AlN(10-10) slab whose top Al atoms each carry one F and whose top N atoms each carry one H, recoil ejection of F from the surface, kick along the outward normal to the F atom, which has 1 F-Al bond to the surface and is outermost, 0.93 nm² cell at 0 K, one trajectory after a recoil of 7.99 eV; r2SCAN molecular dynamics; restoring force on F at 6.2 fs 4.05 eV/Å; restoring force on F at 13.44 fs 3.50 eV/Å; restoring force on F at 20.64 fs 2.68 eV/Å; restoring force on F at 31.14 fs 1.62 eV/Å; restoring force on F at 44.64 fs 0.84 eV/Å; restoring force on F at 59.64 fs 0.43 eV/Å
diamond cubic Si, B substitutional paired with a Se substitutional, charge 0, spin 1/2, about Cs symmetry, nucleus: Si with 3 Si at 2.34 to 2.35 Å and 1 Se at 2.53 Å, with the most spin, mean of 2 alike; PBEsol on HSE06 geometries (remark: probably depends on the cell's size); site spin magnetisation (Voronoi-cell integration) 0.090 electrons
isolated neutral Hf–Tl diatomic system, lowest electronic state found, head-on collision, by centre-of-mass energy; scalar-relativistic LDA (remark: not checked against measurements; lacks spin-orbit coupling, which matters here); minimum approach distance at an energy of 1 eV 2.111 Å; minimum approach distance at an energy of 3 eV 2.004 Å; minimum approach distance at an energy of 10 eV 1.801 Å; minimum approach distance at an energy of 30 eV 1.558 Å; minimum approach distance at an energy of 100 eV 1.265 Å
Cl-covered Ge(001)-2×1, neutral Te atom on Ge's site, 1.28 nm² cell; r2SCAN+rVV10; average Te–host bond length, ninth atomic layer 2.73 Å; average Te–host bond length in the top atomic layer with the site's Cl removed 2.71 Å
low quartz (SiO2), Si-site As paired with Si-site Sn, charge 0, spin 1/2, about C1 symmetry, nucleus: Sn with 4 O at 1.90 to 1.93 Å, part of the defect, 3.25 Å from the atom with the most spin; r2SCAN on HSE06 geometries (remark: this charge is never the stable one; the isotropic part lacks core polarization); ¹¹⁹Sn isotropic hyperfine parameter -52.0 MHz; anisotropic ¹¹⁹Sn hyperfine coupling constant b (A∥ = a + 2b) -1.27 MHz
amorphous Ga-Zn-O with Ga:Zn = 2:1, O atom (bonded to 1 Ga and 2 Zn; 2.79 Å from the defect) at an O vacancy holding one H (charge +1; as H on metal; the missing O was bonded to 2 Ga and 2 Zn; nearest metals Ga at 1.7 Å, Ga at 2.2 Å, Zn at 2.5 Å, Zn at 2.5 Å and Zn at 2.9 Å); HSE06 on r2SCAN geometries (remark: such values missed their lab check; a learned potential made the glass); electric quadrupole coupling constant C_Q of the O-17 nucleus 5.43 MHz
ZrO2 in the polar orthorhombic Pca2_1 phase, clamped to the polar phase's (011) plane at +1% biaxial strain, in its own lowest orientation; HSE06 on r2SCAN+rVV10 geometries (remark: not checked against measurements); calculated Eg 5.5 eV
Si3H8(ads) → SiH3SiH2(ads) + SiH3(ads) on NbSi2(10-12) (Si termination, Si precoverage 13.7 nm⁻²), 1.53 nm² cell; RPBE//rev-vdW-DF2 (remark: the layer has a lower arrangement that the search missed; it binds differently on the clean surface; the clean surface's value is doubtful); change in apparent activation energy relative to the clean surface, both measured from the gas phase 1.60 eV
6-coordinate surface site on α-AlF3(01-12), reaction AlI2* + F* + HI(g) → AlI3* + HF(g) at a top Al atom (originally bonded to 6 F), 1.92 nm² cell; RPBE//r2SCAN+rVV10 (remark: not checked against measurements; a state may be metastable); ΔE_uptake of the ligand 1.55 eV
non-crystalline In–Ga–Zn oxide with [In]:[Ga]:[Zn] = 1:3:2, O atom (neighbours Ga at 1.85 Å (which has 4 O), Zn at 1.93 Å (4 O), In at 2.12 Å (4 O); 2.63 Å from the defect) at an O vacancy (charge +2; the missing O was bonded to 2 Ga; nearest metals Ga at 1.6 Å, Ga at 2.7 Å, Zn at 2.8 Å, Ga at 3.1 Å and In at 3.5 Å); r2SCAN ΔSCF (remark: not checked against measurements; a learned potential made the glass; includes a lasting rearrangement of the glass; without the cell's charged background, about 0.2 eV higher per unit of positive charge); ΔEB(O 1s) with respect to the pristine-film O average 0.04 eV
2H-MoS2, S-site O paired with Mo-site W, 2H polytype, at the measured lattice, charge 0, atom: Mo with 1 O at 2.08 Å and 5 S at 2.39 to 2.41 Å, 2.1 Å from the defect; DFT-r2SCAN; ground-state partial charge on molybdenum from Bader analysis 1.38 e; shift in the QTAIM atomic charge of Mo from its value in the defect-free crystal 0.12 e
substitutional Zr on the Cu sublattice at the Σ5 (310)/[001] STGB in θ-CuAl2, most stable site, one solute atom per 0.91 nm²; DFT-r2SCAN (remark: a lower, rearranged form isn't counted); closest Zr-Al separation at the solute atom 2.74 Å; closest Zr-Cu separation at the solute atom 2.78 Å; Bader partial charge of the Zr impurity atom 1.07 e; V_Vor(Zr solute) 18.5 Å³
Pt2Al3 (P-3m1), free-standing 1.17 nm thick (10-10) film, 10 atomic layers, both faces Al-terminated, 300 K, current along [0001]; PBEsol + non-self-consistent spin-orbit coupling on rescaled r2SCAN geometries (remark: not checked against measurements); ballistic conductance per width G/W at -0.2 eV relative to the Fermi level 3.13 G₀/nm; ballistic conductance per width G/W at -0.1 eV relative to the Fermi level 3.09 G₀/nm; ballistic conductance per width G/W at +0.1 eV relative to the Fermi level 3.28 G₀/nm; ballistic conductance per width G/W at +0.2 eV relative to the Fermi level 3.44 G₀/nm
O2 adsorption on TiN(111) carrying a complete F overlayer in the positions of the next N plane, coverage 1.08 per nm², intact; r2SCAN+rVV10 (remark: an idealized termination; a bond of the surface opens); shortest O_ads–Ti_surf bond distance 2.03 Å; maximum change in O–O bond length upon adsorption 0.237 Å
B on Si's site with added H near the interface of SiO2 on Si(001), 7.8 Å into the Si from interface 1; TASK (remark: one site in one model; one charge is only metastable; the passivant doesn't stay bonded at the defect; the same calculation in HSE06 missed its lab check); Fermi energy relative to the Si VBM at which charge states -1 and -2 are equally stable 1.45 eV
perovskite superlattice with SrTiO3 and SrHfO3 layered parallel to the (110) plane, 2 and 2 cation planes in turn, stress-free, space group Pc, pseudocubic axes a ≤ b, single domain at 0 K and fixed strain; r2SCAN+rVV10 with PBEsol's Born charges and ε∞ (remark: this method missed its lab check; the cell is polar, so this may be a frozen ferroelectric's response; omits the quantum motion that keeps real SrTiO3 non-polar); effective dielectric permittivity across the layers for a field swing of ±1 MV/cm 57.8; induced polarization perpendicular to the layers at E = 1 MV/cm 5.03 μC cm⁻²; Wst (1 MV/cm, E ⊥ layers) 2.51 J/cm³
Si2N2O (Cmc21), Al on Si's site next to B on Si's site, charge -1, spin 1/2, about C1 symmetry, nucleus: O with 1 B at 1.46 Å and 1 Si at 1.61 Å, 2.42 Å from the atom with the most spin; DFT-HSE06; ¹⁷O A_iso -25.2 MHz; ¹⁷O anisotropic hfi parameter (A∥ − a)/2 -6.57 MHz; ¹⁷O CQ -6.53 MHz; EFG asymmetry parameter η 0.20; site spin magnetisation (Voronoi-cell integration) 0.037 electrons; local s-channel spin population (PAW-sphere projection) 0.003 electrons
hexagonal La2O3, La-site Sn, net spin 0 μB at charge +1 and 1 μB at charge 0, in a metastable form at charge 0; DD-r2SCAN (remark: one charge is never the lowest (negative U); one vibration describes it poorly; such values missed their lab check); Huang–Rhys factor in charge state +1, starting from the geometry of charge state 0 66; effective vibrational energy ħΩ of the charge +1 state along the +1/0 configuration coordinate 33 meV; effective vibrational energy ħΩ of the charge 0 state along the +1/0 configuration coordinate 23 meV
dissociation of adsorbed CH2CH(CH2)O into adsorbed CH2CH(CH)O and H on Pt(111); optB88-vdW//rev-vdW-DF2 (remark: the same calculation in rev-vdW-DF2 missed its lab check); Ea from the adsorbed reactant 1.16 eV
Pt2Si (I4/mmm, #139), freestanding nanowire (growth direction [100], diameter 1.09 nm), 24 atoms per repeat, as Pt16Si8; DFT-r2SCAN; density of states at the Fermi level 0.523 states/(eV atom)
SiO2 on Si0.5Ge0.5(001) strained to the silicon lattice, Si dangling bond (backed by two Si and one Ge, a model of the Pb1 centre) near the interface, 1.0 Å into the Si0.5Ge0.5 from interface 1, total charge 0, reaction: Si• + NH3 → Si-NH2 + H; RPBE (remark: one path at one site in one model; the bonds that change differ from those named; the released atom ends up bonded, not free; not checked against measurements); forward reaction barrier 1.59 eV
non-crystalline In–Ga–Zn oxide with [In]:[Ga]:[Zn] = 4:1:1, Ga atom (bonded to 5 O; 3.26 Å from the defect) at an O vacancy holding one H (charge +1; as H on metal; the missing O was bonded to 3 In and 1 Zn; nearest metals In at 2.2 Å, In at 2.3 Å, Zn at 2.5 Å, In at 2.6 Å and Ga at 3.3 Å); DFT-r2SCAN (remark: such values missed their lab check; a learned potential made the glass; the sign means little, as η is near 1); ⁷¹Ga C_Q -15.9 MHz; EFG asymmetry parameter η 0.97
CoAl (Pm-3m), antisite disorder, long-range order parameter 0.51, where 1 is ordered and 0 random, begun with parallel moments, atoms at rest, averaged over directions; PBEsol + Kubo-Greenwood (remark: not checked against measurements; functionals differ widely on it; a cell changed shape, which a film might not allow); spin-up residual resistivity (spin parallel to the initial moments) 200 micro-ohm cm; spin-resolved residual resistivity for spin opposite to the starting magnetization 540 micro-ohm cm
interstitial O near the a-HfO2/a-In3GaZn2O8 interface, 0.3 Å into the amorphous In3GaZn2O8 from interface 2, bonded to 1 Hf + 1 In + 1 O at charge 0, bonded to 2 Hf + 1 In at charge -2; DFT-HSE06 (remark: one site in one model; a metastable level; the glass itself may hold the carrier; not converged with the cell's size; its depth differs with its charge; this method missed its lab check); -1/-2 CTL referenced to the VBM of amorphous In3GaZn2O8 1.48 eV; depth of the (-1/-2) defect level below the conduction band edge of amorphous In3GaZn2O8 0.78 eV; -1/-2 CTL referenced to the VBM of amorphous HfO2 1.46 eV; depth of the (-1/-2) defect level below the conduction band edge of amorphous HfO2 4.10 eV